Calculated properties

1. Ga2AlBi3 (I-4m2): MACE-MPA-0 (machine-learned potential) lowest optical phonon at the zone centre (negative if imaginary) 45.67 cm⁻¹
2. CoNiCu (P3m1), (11-20) surface, 4.9 Å film: RPBE density of states within about 0.2 eV of the Fermi level 1.103 states/eV per atom, spin polarisation near the Fermi level -70.57 %, largest spin moment on one atom 1.891 μB
3. WAl5 (P6322): GGA-PBE energy of formation -0.16 eV per atom
4. boron nitride (Fmm2), ultrathin sheet, 3-layer-thick film: HSE06@PBE computed band gap 5.08 eV [observed: BN (hexagonal, P63/mmc): band gap = 5.9 eV (monolayer, 298 K, approximate value)]